Simulation summary

crystal	space group	case	method	remark	energy of formation [eV]
Lu2Te3	Fddd, #70	neutral interstitial H, supercell of 40 atoms, under tellurium-rich conditions	HSE06 hybrid DFT	doubtful: it includes the strain energy of another functional's geometry	1.98
AsSi2Sr5	I4/mcm, #140	neutral Si-site vacancy, vs. pure elements, 32 atoms/cell	r2SCAN meta-GGA	-	2.28
CaLa2Zn3	P4/mmm, #123	neutral Ca-site vacancy, vs. pure elements, 24 atoms/cell	PET-OMat-S (machine-learned potential)	-	1.86
CaGa2Rh3	P6/mmm, #191	neutral Rh-site vacancy, vs. pure elements, 36 atoms/cell	MACE-MPA-0 (machine-learned potential)	-	1.23
Cs2NbClI5	I4mm	neutral I vacancy (site 1 of 2), 36-atom cell, from the pure elements	r2SCAN meta-GGA	-	1.80
Al2CoTi	P4/mmm, #123	neutral Al-site vacancy, vs. pure elements, 32 atoms/cell	r2SCAN meta-GGA	-	3.42
Cu4Sc3Si4	C2/m, #12	neutral Si-site vacancy (3-fold site), vs. pure elements, 33 atoms/cell	DFT-LDA	doubtful: it includes the strain energy of another functional's geometry	3.21
AlPd2Y2	P4/mbm, #127	neutral Pd-site vacancy, vs. pure elements, 30 atoms/cell	r2SCAN meta-GGA	-	1.62
Bi2InSb3Te9	P3m1, #156	neutral Sb interstitial, vs. pure elements, 45 atoms/cell	HSE06+D3(BJ)	doubtful: it includes the strain energy of another functional's geometry	1.08
Co3Ni4Cu	P2/m	neutral C interstitial, 32-atom cell, from the pure elements	r2SCAN meta-GGA	-	1.17
AgCu3	P4/mmm, #123	neutral Ag-site vacancy, supercell of 32 atoms, under copper-rich conditions	DFT-LDA	doubtful: it includes the strain energy of another functional's geometry	2.00
Hf2TiSe4Te2	-	neutral Se vacancy (site 2 of 4) in a sheet, 27-atom cell, from the pure elements	HSE06 hybrid DFT	doubtful: it includes the strain energy of another functional's geometry	3.31